Computed values

- ordered Ba0.5Sr0.5FI (P2_1/m): HSE06@PBE calculated widest band gap in the vicinity of the Fermi level 5.069 eV, calculated energy gap between occupied and unoccupied states 5.069 eV